DFT results

HfZrO$_4$ (HZO) (Pc), complex formed by the H interstitial and F replacing O, polar orthorhombic phase, Hf and Zr in alternate (001) planes, charge +1, spin 1/2, on the O site with 1 Hf and 2 Zr at a mean 2.11 Å, about C1 symmetry, nucleus: Zr with 6 O at 2.10 to 2.40 Å and 1 F at 2.20 Å, with the most spin
functional: r2SCAN on HSE06 geometries
remark: hardly checked against measurements for such a metal; this charge is never the stable one; the orbital term is left out, and may be large; the isotropic part lacks core polarization; in a test radical the isotropic part was over 25% off the all-electron value
anisotropic component (A∥ − A$_{iso}$)/2 of the ⁹¹Zr hyperfine tensor: -10.7 MHz

diamond cubic silicon, Zr interstitial, charge +1, spin 3/2, about Td symmetry, nucleus: Zr with 10 Si at 2.52 to 2.81 Å, part of the defect and with the most spin
functional: DD-PBE0 on HSE06 geometries
remark: hardly checked against measurements for such a metal; the orbital term is left out, and may be large; the isotropic part lacks core polarization
anisotropic component (A∥ − A$_{iso}$)/2 of the ⁹¹Zr hyperfine tensor: 0.00 MHz

m-zirconium dioxide, O vacancy defect, charge +1, spin 1/2, on the O site with 3 Zr at a mean 2.09 Å, about C1 symmetry, nucleus: Zr with 6 O at 2.04 to 2.26 Å, 3.47 Å from the atom with the most spin
functional: r2SCAN on HSE06 geometries
remark: hardly checked against measurements for such a metal; the orbital term is left out, and may be large; the isotropic part lacks core polarization; in a test radical the isotropic part was over 25% off the all-electron value
anisotropic component (A∥ − A$_{iso}$)/2 of the ⁹¹Zr hyperfine tensor: -10.0 MHz

zircon (ZrSiO$_4$), Zr vacancy defect, charge -3, spin 1/2, about Cs symmetry, nucleus: Zr with 8 O at 2.13 to 2.28 Å, 4.59 Å from the atom with the most spin
functional: r2SCAN on HSE06 geometries
remark: this charge is never the stable one; the state is in doubt; the isotropic part lacks core polarization; in a test radical the isotropic part was over 25% off the all-electron value
anisotropic component (A∥ − A$_{iso}$)/2 of the ⁹¹Zr hyperfine tensor: -0.03 MHz

quartz (silicon dioxide) (P3$_2$21), complex formed by a Si vacancy defect and Zr replacing Si, charge -1, spin 1/2, about C1 symmetry, nucleus: Zr with 6 O at 1.96 to 2.42 Å, part of the defect, 2.42 Å from the atom with the most spin
functional: HSE06 hybrid DFT
remark: the isotropic part lacks core polarization
anisotropic component (A∥ − A$_{iso}$)/2 of the ⁹¹Zr hyperfine tensor: 0.31 MHz